First-principles data

Formula & Symmetry & Method & States at the Fermi level [per eV per atom] \\
\hline
NaPtTeO6 & P-31c & r²SCAN & 0.46 \\
Zr$_{3}$MnCo$_{7}$Ir & R3m & r²SCAN & 0.81 \\
Cu$_{3}$Ag & P2$_{1}$/m & r²SCAN & 0.30 \\
Y$_{7}$Co$_{6}$Sn$_{23}$ & P$\bar{3}$m1 & r²SCAN & 0.26 \\
Ba$_{3}$Nb$_{2}$MoO$_{9}$ & P$\bar{3}$m1 & r2SCAN+U & 0.15 \\
Sc$_{4}$Ir$_{7}$Ge$_{6}$ & Im$\bar{3}$m & r²SCAN & 0.38 \\
Cs$_{2}$BaCu$_{3}$F$_{12}$ & C2/m & r²SCAN & 0.20 \\
Ni25Si9 & P-3 & r²SCAN & 0.56 \\
Ag$_{6}$Au$_{2}$In & C2/c & r²SCAN & 0.25 \\
NaAuP & C2/m & r²SCAN & 0.052 \\
SrCuAgAs$_{2}$ & P4/nmm & r²SCAN & 0.27 \\
Ba$_{2}$AgAuBi$_{2}$ & P$\bar{6}$m2 & r2SCAN+rVV10 & 0.031 \\
Th$_{2}$Ga$_{2}$Te & R$\bar{3}$m & r2SCAN+rVV10 & 0.44 \\
Yb$_{5}$Au$_{3}$ & I4/mcm & r²SCAN & 0.88 \\
CuZn$_{2}$ & Pnma & r²SCAN & 0.22 \\
Ca$_{3}$Pt$_{4}$Si$_{4}$ & Immm & r²SCAN & 0.47 \\
YMg$_{14}$Cu & P$\bar{6}$m2 & r²SCAN & 0.44 \\
ZrTaMnRu & P4mm & r²SCAN & 0.23 \\
ScZr$_{6}$Co$_{2}$ & Immm & r²SCAN & 1.20 \\
titanium phosphide (TiP) & P6$_{3}$/mmc & r²SCAN & 0.74 \\
MnGaAl$_{3}$ & Imma & r²SCAN & 0.30 \\
SrAu2Al2 & I4/mmm & r²SCAN & 0.49 \\
BaMgAu$_{2}$Ga$_{2}$ & P$\bar{3}$m1 & r²SCAN & 0.37 \\
MnRuAs & P-62m & r²SCAN & 0.20 \\